First-principles data

## BN (F-43m), Cr on B's site, in its lowest form at each charge
HSE06 results
remark: not checked against measurements
change in defect formation energy at -1.5% volumetric strain under hydrostatic deformation, charge state +1, Fermi level at the VBM: 356 meV
change in defect formation energy at +1.5% volumetric strain under hydrostatic deformation, charge state +1, Fermi level at the VBM: -345 meV
change in defect formation energy at -2% biaxial strain in the (001) plane, most favorable orientation, charge state +1, Fermi level at the VBM: 837 meV
change in defect formation energy at +2% biaxial strain in the (001) plane, most favorable orientation, charge state +1, Fermi level at the VBM: -541 meV
ΔE_form (-1% strain, uniaxial stress ∥ [110], q = +1, EF at VBM, most stable orientation): 234 meV
ΔE_form (+1% strain, uniaxial stress ∥ [110], q = +1, EF at VBM, most stable orientation): -139 meV

## amorphous ZrSiO4, reaction Si-O + H2O → Si-OH + H-O of one molecule with one Si-O bond, at one 1.58 Å bond picked as typical, with the attacked Si bonded to 4 O, and the leaving O to 1 Si and 1 Zr at an angle of 140° to the bond
transition-state theory on r2SCAN+rVV10 results
remark: not checked against measurements; a learned potential made the glass; other bonds change too; the search is unsure in glasses with a metal; the attacked bond doesn't fully break; no tunnelling or back reaction
lg r at 400 °C (reaction frequency r per bond in s⁻¹, gas uptake equilibrated at 1 bar): -3.5
lg r at 900 °C (reaction frequency r per bond in s⁻¹, gas uptake equilibrated at 1 bar): 0.1

## gaseous ZrI⁻, triplet, anion of: zirconium monoiodide
ωB97X-D3(BJ) results
net Hirshfeld charge on the Zr atom: -0.57 e
net Hirshfeld charge on the I atom: -0.43 e
net Hirshfeld spin population at the Zr site: 1.93
net Hirshfeld spin population at the I site: 0.07

## amorphous In-Ga-Zn oxide (In:Ga:Zn = 10:1:1), In atom (neighbours O at 2.04, 2.07, 2.10 and 2.31 Å; H at 1.89 Å; nearest metal In at 3.19 Å; 1.89 Å from the defect) at an O vacancy holding two H (charge 0; as two H on metals; the missing O was bonded to 2 In, 1 Ga and 1 Zn; nearest metals Ga at 2.2 Å, Zn at 2.2 Å, In at 2.2 Å, In at 2.3 Å and In at 3.6 Å)
HSE06 ΔSCF on r2SCAN geometries results
remark: not checked against measurements; a learned potential made the glass
XPS chemical shift ΔEb of the In 3d level relative to its mean in the defect-free film: -0.24 eV